tin dioxide in P42/nmc by HSE06 hybrid DFT -> lattice parameter a 3.535 Å, cell parameter along the c axis 5.454 Å, density ρ 7.342 g/cm^3, nearest-neighbor distance averaged over all atoms 2.006 Å, average distance between Sn and its 4 nearest neighbours 2.006 Å; vs experiment: SnO2 (cassiterite, P42/mnm): density = 6.99 g/cm³ (gem-quality mineral)